Co₂Nb₂TiW [I4mm, No. 107], +3% biaxial strain in the (001) plane, other dimensions held | HSE06 | theoretical energy gap: 0.00 eV
CGaZr₂ [P6₃/mmc, No. 194] | PET-MAD-S 1.6 (machine-learned potential) | polycrystalline shear modulus in the Voigt-Reuss-Hill approximation: 93.58 GPa | E_VRH: 224.1 GPa | second-order elastic constant C11: 265.4 GPa | second-order elastic constant C12: 68.04 GPa | second-order elastic constant C13: 54.59 GPa | second-order elastic constant C33: 228.9 GPa